Computed values

CaBe<sub>2</sub>As<sub>2</sub> (space group P-3m1, #164) (elements: metals) was studied in r2SCAN+rVV10, where its minimum site-exchange energy of two unlike atoms equals 4.02 eV.
Within r2SCAN meta-GGA, CuZn<sub>14</sub>Ga<sub>3</sub>Al<sub>6</sub>TaV<sub>7</sub>N<sub>32</sub> (space group P1, #1) is found to have an enthalpy of formation of -0.79 eV/atom.